Calculated properties

crystal, space group, theory, mean interband ε2 from 800 to 2500 nm
Zr8O2N, P-3m1, r²SCAN, 30